•N≡Ga3 dangling bond with an added F, near the interface of Si3N4 on polar-face Al0.25Ga0.75N, 1.0 Å into the Al0.25Ga0.75N from interface 2, the N face, (000-1), of Al0.25Ga0.75N against Si3N4 | TASK (remark: one site in one model; a lower structure may be missing; the passivant doesn't stay bonded at the defect; the defect moves or rebonds away from this site; its depth differs with its charge; the same calculation in HSE06 missed its lab check) | E(-1/-2) − EV, with EV of Al0.25Ga0.75N: 1.59 eV
Al2O3/Al0.25Ga0.75N(0001) interface with a nearby aluminum vacancy, 4.1 Å into the Al0.25Ga0.75N from interface 2, the N face, (000-1), of Al0.25Ga0.75N against Al2O3, at a site bonded to 4 N | TASK (remark: one site in one model; the defect moves or rebonds away from this site; the same calculation in HSE06 missed its lab check) | E(+3/0) − EV, with EV of Al0.25Ga0.75N: 0.26 eV
Ga-on-Si substitution near the SiO2/polar Al0.25Ga0.75N interfaces, 5.8 Å into the amorphous SiO2 from interface 2, the N face, (000-1), of Al0.25Ga0.75N against SiO2, at a site bonded to 4 O | r2SCAN meta-GGA (remark: one site in one model; a metastable level in HSE06; the same calculation in HSE06 missed its lab check) | E(0/-1) − EV, with EV of Al0.25Ga0.75N: 0.31 eV